orthorhombic Fe6PdPt5 (Immm, orthorhombic); r2SCAN; energy of formation -0.31 eV per atom